DFT results

compound  system  method  remark  minimum He ion energy to give the threshold recoil [eV]  minimum Ne ion energy to give the threshold recoil [eV]  minimum Ar ion energy to give the threshold recoil [eV]  minimum Kr ion energy to give the threshold recoil [eV]  minimum Xe ion energy to give the threshold recoil [eV]  minimum electron energy to give the threshold recoil [keV]
Si(111) with an on-top H monolayer (one per top Si) in which F replaces H at an areal density of 2.6 nm⁻²  recoil ejection of F from the surface, primary knock-on atom F in the topmost position, 1 F–Si bond to the slab, directed along the normal toward vacuum, 1.15 nm² cell, 0 K  r²SCAN molecular dynamics  this method missed its lab check on differences between elements' cohesive energies; from the kinematics of one elastic head-on hit from behind, so not a sputtering threshold  11.4  6.53  7.47  10.8  14.8  53.7
clean W(110) surface after addition of 3.5 F/nm²  recoil ejection of F from the surface, outermost F atom with 2 F-W bonds to the surface, recoil along the outward surface normal, 0.85 nm² cell, 0 K  r²SCAN molecular dynamics  this method missed its lab check on differences between elements' cohesive energies; from the kinematics of one elastic head-on hit from behind, so not a sputtering threshold  9.26  5.33  6.09  8.83  12.0  44.2
α-cristobalite SiO$_{2}$(101) slab bearing 4.9 fluorine atoms per square nanometer  recoil ejection of O from the surface, outward normal impulse on the oxygen atom, bound to the surface via 2 silicon neighbors and recessed 1.42 Å from the highest atom, 1.63 nm² simulation cell at 0 K  r²SCAN molecular dynamics  not checked against measurements; from the kinematics of one elastic head-on hit from behind, so not a sputtering threshold  18.1  11.8  14.2  21.6  30.0  78.6
uncovered MgO(100) substrate  recoil ejection of O from the surface, outermost O atom with 5 O-Mg bonds to the surface, recoil along the outward surface normal, 1.41 nm² cell, 0 K  r²SCAN molecular dynamics  not checked against measurements; from the kinematics of one elastic head-on hit from behind, so not a sputtering threshold  17.3  11.2  13.5  20.5  28.6  75.1
clean Ru(0001) surface after addition of 11.9 Cl/nm²  recoil ejection of Cl from the surface, primary knock-on atom Cl in the topmost position, 1 Cl–Ru bond to the slab, directed along the normal toward vacuum, 0.76 nm² cell, 0 K  r²SCAN molecular dynamics  this method missed its lab check on differences between elements' cohesive energies; from the kinematics of one elastic head-on hit from behind, so not a sputtering threshold  7.82  3.09  2.86  3.41  4.26  44.2
initially bare TiN(100), then modified (N replaced by O: 2.8 per nm²)  recoil ejection of O from the surface, outward normal impulse on the oxygen atom, bound to the surface via 5 titanium neighbors and recessed 0.14 Å from the highest atom, 0.71 nm² simulation cell at 0 K  r²SCAN molecular dynamics  not checked against measurements; from the kinematics of one elastic head-on hit from behind, so not a sputtering threshold  14.1  9.17  11.1  16.8  23.4  62.2
initially bare monoclinic HfO2(-111), then modified (O replaced by 2 Br: 0.8 per nm²)  recoil ejection of Br from the surface, kick along the outward normal to the Br atom, which has 2 Br-Hf bonds to the surface and lies 0.20 Å below the highest atom, 1.31 nm² cell at 0 K  r²SCAN molecular dynamics  not checked against measurements; the fragment may still share charge with the slab where its flight was stopped; from the kinematics of one elastic head-on hit from behind, so not a sputtering threshold  32.3  9.10  6.60  5.87  6.23  181